Calculated properties

[DFT (PBEsol)] gold, slab model of the (111) surface, approximately 12 Å thick, with Pt on the outermost Au sites: mean distance to the nearest neighbour = 2.834 Å, height between the outermost atoms = 9.234 Å, distance from a replaced site to the nearest atom of the rest of the film = 2.822 Å